Computed values

Mg4IrCuSn2 in P-6m2 was studied in PET-OMAD-S (machine-learned potential), where its volume equals 19.0 Å³/atom.